Calculated properties

## bare Pt(111), surface Pt atom (bonded to H and 9 Pt; 0.2 Å above the adsorbate-free surface's top heavy atom) beside reacted HBr (split into Br (on Pt) and H (on Pt)), coverage 0.94 per nm²
RPBE ΔSCF on r2SCAN+rVV10 geometries results
remark: other products may be lower
Pt 4f7/2 binding energy (referenced to the Fermi level, calibrated to one measured line): 71.58 eV
Pt 4f7/2 binding energy shift relative to the substrate peak: 0.51 eV